DFT results

Compound & Symmetry & Method & Remark & Ru$_{2}$Ge$_{3}$–Ru$_{2}$Si$_{3}$ mixing energy (P$\bar{4}$c2 endmembers as reference) [meV per atom] \\
\hline
Ru8Si9Ge3 & C2 & HSE06 & doubtful: it includes the strain energy of another functional's geometry & 19.32 \\
Ru4Si3Ge3 & C222 & PBEsol & - & 19.48 \\
Ru$_{8}$Si$_{3}$Ge$_{9}$ & P1 & TPSSh & doubtful: it includes the strain energy of another functional's geometry & 11.86 \\